DFT results

Within r2SCAN with HSE06 band edges, SiGe (110) covered by Pd₂Ge is found to have a barrier height ΦBn of 0.77 eV and a barrier height ΦBp of 0.26 eV.

Within r2SCAN+rVV10 with HSE06 band edges, CuPd(110) on YOF(0001) (rhombohedral oxyfluoride structure) is found to have a barrier height ΦBn of 3.54 eV.